Simulation summary

We ran PBEsol on Si5C3Ge2 (I-4m2) (remark: without LO-TO splitting) and found that its highest optical phonon frequency at Γ is 722 cm^-1.

In the lab, MoO3 (Pnma) shows a highest zone-centre phonon of 1004 cm⁻¹ (298 K, b_u Mo-O1 stretch, infrared spectroscopy). When molybdenum trioxide (Cc) is calculated with HISS (remark: without LO-TO splitting), the highest optical phonon frequency at Γ is 1117 cm^-1.

When the silver calcium phosphide Ag$_{4}$CaP$_{2}$ (R$\bar{3}$m) is calculated with PBEsol (remark: without LO-TO splitting), the highest optical phonon frequency at Γ is 224 cm^-1.

When the Zn-Ag compound ZnAg$_{3}$ (Pm$\bar{3}$m) is calculated with PBEsol (remark: without LO-TO splitting), the highest optical phonon frequency at Γ is 179 cm^-1.

When In$_{2}$Al$_{2}$PSb$_{3}$ (P$\bar{4}$m2) is calculated with PBEsol (remark: without LO-TO splitting), the highest optical phonon frequency at Γ is 332 cm^-1.

We ran PET-MAD-S 1.6 (machine-learned potential) on the titanium molybdenum silicide Ti$_{2}$MoSi$_{2}$ (C2/m) (remark: doubtful: it relaxed to a cell whose proportions differ from the given one's by over 8%; without LO-TO splitting) and found that its highest optical phonon frequency at Γ is 406 cm^-1.

We ran HSE06 on the barium strontium niobium oxide BaSrNb$_{2}$O$_{6}$ (Fm$\bar{3}$m) (at a pressure of 10 GPa) (remark: without LO-TO splitting) and found that its highest optical phonon frequency at Γ is 799 cm^-1.

When Zn$_{5}$Se$_{3}$STe (Cm) (+1% (001) biaxial strain) is calculated with r2SCAN (remark: without LO-TO splitting), the highest optical phonon frequency at Γ is 302 cm^-1.

When the titanium indium nitride Ti$_{2}$In$_{2}$N (R$\bar{3}$m) is calculated with MACE-MPA-0 (machine-learned potential) (remark: without LO-TO splitting), the highest optical phonon frequency at Γ is 479 cm^-1.

We ran r2SCAN on the tin germanide Sn$_{3}$Ge$_{7}$ (R3m) (remark: without LO-TO splitting) and found that its highest optical phonon frequency at Γ is 269 cm^-1.

We ran r2SCAN on the lutetium tantalum oxide Lu$_{3}$TaO$_{7}$ (C222$_{1}$) (remark: without LO-TO splitting) and found that its highest optical phonon frequency at Γ is 912 cm^-1.

When ScBiO2I2 (P4mm) (on the lattice of YBiO2I2) is calculated with r²SCAN+D3(BJ) (remark: without LO-TO splitting), the highest optical phonon frequency at Γ is 467 cm^-1.

When AuBiO2 (C2/m) is calculated with r2SCAN (remark: without LO-TO splitting), the highest optical phonon frequency at Γ is 654 cm^-1.

When Cu7Si (Fm-3m) (+1% uniaxial strain along [110], other dimensions held) is calculated with PET-OMAD-S (machine-learned potential) (remark: without LO-TO splitting), the highest optical phonon frequency at Γ is 274 cm^-1.

We ran SevenNet-l3i5 (machine-learned potential) on Mg2AlBiO6 (R3) (remark: without LO-TO splitting) and found that its highest optical phonon frequency at Γ is 632 cm^-1.

We ran MACE-MPA-0 (machine-learned potential) on the tantalum titanium carbide Ta$_{5}$TiC$_{3}$ (P3m1) (remark: without LO-TO splitting) and found that its highest optical phonon frequency at Γ is 577 cm^-1.

When the molybdenum chloride MoCl$_{6}$ (P$\bar{3}$1m) (at a pressure of 2 GPa) is calculated with rVV10 (remark: without LO-TO splitting), the highest optical phonon frequency at Γ is 377 cm^-1.

When Cd2Zn2Se3Te (Pm) (+2.25% shear strain between [001] and [010]) is calculated with PET-OMAD-S (machine-learned potential) (remark: without LO-TO splitting), the highest optical phonon frequency at Γ is 208 cm^-1.

When the Hf-Ti-Mo-Cu compound HfTiMoCu (P4mm) (using the HfTiMoPd cell parameters) is calculated with PET-OMat-S (machine-learned potential) (remark: without LO-TO splitting), the highest optical phonon frequency at Γ is 254 cm^-1.

We ran LDA on SnGeS4 (Cmmm) (remark: without LO-TO splitting) and found that its highest optical phonon frequency at Γ is 370 cm^-1.

When GaAl$_{2}$As$_{2}$Sb (I$\bar{4}$m2) is calculated with PBEsol (remark: without LO-TO splitting), the highest optical phonon frequency at Γ is 365 cm^-1.

When the Zr-Ru-In compound Zr$_{2}$RuIn (P4/mmm) (at a pressure of 4 GPa) is calculated with HSE06 (remark: without LO-TO splitting), the highest optical phonon frequency at Γ is 221 cm^-1.

We ran PET-OMAD-S (machine-learned potential) on the Ca-Cd compound CaCd$_{5}$ (P6/mmm) (remark: without LO-TO splitting) and found that its highest optical phonon frequency at Γ is 185 cm^-1.

When NaAlSnTeSe3 (P1) (at 4 GPa) is calculated with r2SCAN (remark: without LO-TO splitting), the highest optical phonon frequency at Γ is 399 cm^-1.